Computed values

compound; functional; remark; thermodynamic energy threshold E_thr at 0 K [eV]
gas-phase DEA reaction RhF5 + e⁻ → RhF4⁻ + F; B2GP-PLYP-D3(BJ)//ωB97X-D3(BJ); not checked against measurements; -3.36
electron-induced dipolar dissociation (DD) of an isolated P(CF3) molecule into [CF3]⁺ and P⁻; B2GP-PLYP-D3(BJ)//ωB97X-D3(BJ); not checked against measurements; 10.94
reaction Mo(C6H6)(CO)(g) + e⁻ → Mo(CO)⁻(g) + C6H6⁺(g) + e⁻; ωB97M-V//ωB97X-D3(BJ); "not checked against measurements; the double hybrid and the other functionals disagree; a ground state's spin is unsure; spin-contaminated"; 10.90
dissociative ionization of gaseous PbH by electron impact to form Pb⁺ + H + 2 e⁻; ωB97M-V//ωB97X-D3(BJ); not checked against measurements; 8.90